First-principles data

At the r²SCAN with half a core hole level, an O atom (of a hydroxyl; neighbours In at 2.19 Å (which has 6 O), In at 2.20 Å (6 O), Zn at 2.27 Å (4 O); H at 0.981 Å; 0.98 Å from the defect) at interstitial H (charge +1; as a hydroxyl; nearest metals In at 2.6 Å, In at 2.6 Å, Zn at 2.8 Å, Ga at 3.0 Å and Ga at 3.0 Å) in low-density amorphous structure of InGaZnO4 at 5.53 grams per cubic centimetre (1 eV broadening, energy scale calibrated to ZnO's measured peak) (remark: not checked against measurements; a learned potential made the glass) shows a peak cross-section of the O K-edge absorption (1st of 2 peaks) of 1.07 Mb and a peak cross-section of the O K-edge absorption (2nd of 2 peaks) of 1.27 Mb.